First-principles data

CdS in P6₃mc, No. 186, S on the Cd site (S_{Cd}), site 2b at 1/3 2/3 0.25 by hybrid DFT (HSE06) => transition level above valence band (-1/-2) 2.01 eV, transition level below conduction band (-1/-2) 0.18 eV
monoclinic HfO₂ in P2₁/c, No. 14, complex of H in an interstitial position and N in an interstitial position (Hᵢ–Nᵢ) by hybrid DFT (HSE06) (remark: H_i–N_i can rearrange into a lower defect) => transition level above valence band (+4/+3) 0.73 eV, transition level below conduction band (+4/+3) 4.95 eV, transition level above valence band (+3/+2) 1.79 eV, transition level below conduction band (+3/+2) 3.90 eV, transition level above valence band (+2/0) 2.07 eV, transition level below conduction band (+2/0) 3.61 eV